Calculations on the (100) surface of CuAsSe2 (Pna21) (7.6 Å film) with PBEsol yield a VBM depth below vacuum of 4.88 eV.

With rVV10, we obtain for a free-standing 2D crystal of BiSb₅Se₆Te₃ (Cm) (1 ML) a VBM depth below vacuum of 5.71 eV.

Calculations on the (100) surface of La₂NBi (P4/nmm) (9.5 Å thick layer) with r²SCAN+SOC yield a VBM depth below vacuum of 2.73 eV.

With HSE12, we obtain for the (11-20) surface of Hf₃N₄ (R-3m) (5.1 Å thick layer) a VBM depth below vacuum of 3.83 eV.

With PBEsol+D3, we obtain for a free-standing 2D crystal of chloromagnesite (MgCl₂) (2 monolayers) a VBM depth below vacuum of 8.15 eV.

Calculations on a free-standing 2D crystal of HPbOI (C2/m) (3 monolayers) with LDA yield a VBM depth below vacuum of 5.97 eV.

With HISS, we obtain for the (11-20) surface of SrCu₂Se₂ (P-3m1) (6.2 Å thick layer) a VBM depth below vacuum of 4.57 eV.

With r²SCAN, we obtain for the (100) surface of InGaSSe (Pmn2₁) (5.8 Å thick layer) a VBM depth below vacuum of 5.49 eV.

Calculations on the (11-20) surface of Cs₂KI₃ (P-3m1) (7.9 Å thick layer) with EV93 yield a VBM depth below vacuum of 4.78 eV.

With TM, we obtain for a (010)-oriented film of KLi₂Sb (~14 Å thick, indexed on the ordered crystal's axes, outermost Li replaced by Na) a VBM depth below vacuum of 2.05 eV.

With HISS, we obtain for the (11-20) surface of ScIn₃GaN₅ (R3m) (3.4 Å thick layer) a VBM depth below vacuum of 5.66 eV.

Calculations on a free-standing 2D crystal of HfZr₄Se₁₀ (C2/m) (2 monolayers) with r²SCAN+D3(BJ)-ATM yield a VBM depth below vacuum of 5.94 eV.

With TASK, we obtain for the (100) surface of GaAl₄PAs₄ (Imm2) (8.0 Å thick layer) a VBM depth below vacuum of 5.75 eV.

Calculations on a (100)-oriented film of CsVS₃ (~10 Å thick, indexed on the ordered crystal's axes, outermost S replaced by O) with HSE06 yield a VBM depth below vacuum of 4.17 eV.

With PBEsol, we obtain for the (100) surface of Li2RaSiS4 (I-42m) (6.6 Å film) a VBM depth below vacuum of 5.91 eV.

With r²SCAN, we obtain for the (11-20) surface of Cd5SSe3Te (R3m) (8.6 Å film) a VBM depth below vacuum of 5.88 eV.

Calculations on the (110) surface of SnPtO4 (I41md) (9.3 Å film) with r²SCAN+rVV10 yield a VBM depth below vacuum of 6.99 eV.

Calculations on the (10-11) surface of RaAs₂O₆ (P-31m) (10.4 Å thick layer) with optB86b-vdW yield a VBM depth below vacuum of 6.70 eV.

Calculations on the (100) surface of CsRb2MgBr5 (Immm) (10.5 Å film) with LDA yield a VBM depth below vacuum of 5.48 eV.

Calculations on a free-standing 2D crystal of AsP (P3m1) (2 monolayers) with HISS (remark: doubtful: this k-mesh is coarse for a metal) yield a VBM depth below vacuum of 6.45 eV.

Calculations on the (010) surface of CuNiSbS3 (P212121) (11.1 Å film) with HSE06 yield a VBM depth below vacuum of 5.65 eV.

Calculations on the (11-20) surface of ScCuOS (R-3m) (9.0 Å thick layer) with r²SCAN yield a VBM depth below vacuum of 4.96 eV.

Calculations on the (010) surface of Sc₂S₂Te (Immm) (12.6 Å thick layer) with rev-vdW-DF2 yield a VBM depth below vacuum of 5.54 eV.

Calculations on a free-standing 2D crystal of VPO₅ (P4/nmm) (1 ML) with r²SCAN yield a VBM depth below vacuum of 8.01 eV.